formula & symmetry & case & theory & remark & result \\
\hline
single gas-phase pair of neutral Sr atoms & - & lowest electronic state found, spin-unrestricted & scalar-relativistic r²SCAN & - & spin-squared expectation value ⟨S²⟩ at 3.5 Å 1.17; spin-squared expectation value ⟨S²⟩ at 3.75 Å 0.00; spin-squared expectation value ⟨S²⟩ at 4 Å 0.00 \\
gas-phase dissociation GaMeI⁻ → GaI⁻ + CH3 & - & - & ωB97M-V//ωB97X-D3(BJ) & not checked against measurements & dissociation energy D_0 2.56 eV \\
As$_2$Se$_3$ & C2/m, #12 & O at the Se position, on the 4i site with 3 As neighbours at a mean 2.64 Å & HSE06 hybrid DFT & a lower state may be missing; this method missed its lab check & (0/2-) thermodynamic transition level above the valence band edge 0.67 eV; (0/2-) thermodynamic transition level below the conduction band edge 0.35 eV \\
Gd/Nb co-substituted Pca2₁ ZrO$_2$ (Gd on 12.5% of cation sites, Nb on 12.5% of cation sites) & - & stress-free, one quasi-random Zr24Gd4Nb4O64 cell, lowest unconstrained path found for polarization reversal in 32 formula units & r²SCAN+rVV10 & the saddle is unconfirmed; 4f levels left out & transition-state cell volume normalized per cation site 34.76 Å3; calculated E$_g$ (at the transition state) 3.74 eV \\
gaseous MnCl(CO) & - & name: carbonylchloromanganese & B2GP-PLYP-D3(BJ)//ωB97X-D3(BJ) & not checked against measurements; spin-contaminated; the ion may have a lower form & adiabatic electron affinity (AEA) 1.05 eV; vertical detachment energy (VDE) of the anion 1.34 eV \\
an extra Al atom in amorphous SiO2 with one OH group to six Si & - & mean over cells' lowest sites & PBEsol on r²SCAN geometries & not checked against measurements; the glass is a bond-switching model & (3+/1+) thermodynamic transition level above the valence band edge 0.76 eV \\
Bi ad-cluster of 6 atoms on Ti(0001) & - & lowest form found, unreacted with the surface & RPBE & the same calculation in r2SCAN+rVV10 missed its lab check; a larger cell may hold a lower, longer shape; the slab's magnetism may be an artefact & energy per atom to break the cluster up completely into isolated adatoms on the surface -0.03 eV; energy required to detach a single atom from the cluster onto the bare surface as an isolated adatom -0.07 eV; per-atom atomisation energy of the adsorbed cluster into gas-phase atoms, leaving the clean slab 3.57 eV; energy required to break up into separate 4- and 2-atom clusters on the surface -0.22 eV; energy required to break up into separate 3- and 3-atom clusters on the surface -0.39 eV \\
diamond cubic Si & Fd-3m & interstitial Al, charge +2, spin 1/2, about Td symmetry, nucleus: Al with 10 Si at 2.48 to 2.77 Å, part of the defect and with the most spin & HSE06 hybrid DFT & the isotropic part lacks core polarization & smallest-magnitude principal value of the ²⁷Al hyperfine tensor 1392 MHz; intermediate-magnitude principal value of the ²⁷Al hyperfine tensor 1392 MHz; principal ²⁷Al hyperfine coupling of largest magnitude 1392 MHz \\
hydrolysis of the Ga–N bond in the GaN cluster model Ga(OH)$_2$(H$_2$O)-NH$_2$ by H2O in aqueous solution & - & 3 further explicit waters, in pure water, hydrolysis & r²SCAN-D4/SMD//B3LYP-D4 & this method missed its lab check; the change with temperature is unreliable; the metal has fewer neighbors than in many solids, so may react far more easily than its film; the metal may hold too few waters; ωB97M-V's barriers on metals are below measured ones & base-10 logarithm of the per-bond Eyring rate (s⁻¹) in neat water at 80 °C 5.7; base-10 logarithm of the per-bond Eyring rate (s⁻¹) in neat water at 160 °C 5.5 \\
peroxo species hosting self-trapped holes (charge state +2) in amorphous In-Ga-Zn-O (cation composition 5:1:3) & - & Fermi level at the conduction band minimum, against the perfect film & DD-PBE0 & a learned potential made the glass; not checked against measurements, and a related check on crystals missed & standard deviation over sites at the top of the valence band of the formation energy (charge +2) 0.26 eV \\
Ga$_2$O$_3$ in the amorphous state & - & Ga atom (with a share of the trapped electrons; neighbours O at 1.84, 1.90 and 1.96 Å; nearest metal Ga at 2.46 Å; 4.71 Å from the defect) at an O vacancy holding one H (charge -1; as H on metal; the missing O was bonded to 3 Ga; nearest metals Ga at 1.7 Å, Ga at 1.8 Å, Ga at 2.5 Å, Ga at 3.0 Å and Ga at 3.7 Å) & r2SCAN meta-GGA & a learned potential made the glass; metals trap two of the electrons, and in HSE06 such forms are almost never as stable as charge +1 & increase in s-electron count within the atomic sphere relative to the same atom without the defect 0.10 \\
intermediate of the gas-phase oxidative addition Rh(C2H4)Cp + SiH2Cl2 → Rh(SiH2Cl)(C2H4)CpCl & - & singlet, with both the old and the new bonds, off the path & ωB97X-D3(BJ) & - & Si-Cl internuclear distance for the bond broken in going from reactants to products 2.10 Å; MBO of the Si–Cl bond that breaks in the reaction 0.94; Rh-Si bond distance (bond that forms during the reaction) 2.77 Å; Mayer bond order of the Rh–Si bond formed in the reaction 0.29; Rh-Cl bond distance (bond that forms during the reaction) 2.41 Å; Mayer bond order of the Rh–Cl bond formed in the reaction 0.42 \\